Calculated properties

Si16C17 in P31m by a fit to the RPA's screening (on r2SCAN's bands) → screening wave vector 1.42 Å⁻¹
HgBe4I10 in P1 by a fit to the RPA's screening (on r2SCAN's bands) → screening wave vector 1.02 Å⁻¹
MnNbTe in F4̄3m by a fit to the RPA's screening (on r2SCAN's bands) → screening wave vector 1.47 Å⁻¹
TlNbO₂F₂ in Pc by a fit to the RPA's screening (on r2SCAN's bands) → screening wave vector 1.30 Å⁻¹